DFT results

[HSE06] Cs2CuSnTeSe3 [Cm]: mean bond length between the Cu site and its 4 nearest neighbours = 2.554 Å
[PBEsol] MgCd2Cu2O5 [Cm] (remark: not the ground state): mean bond length between the Cu site and its 4 nearest neighbours = 1.938 Å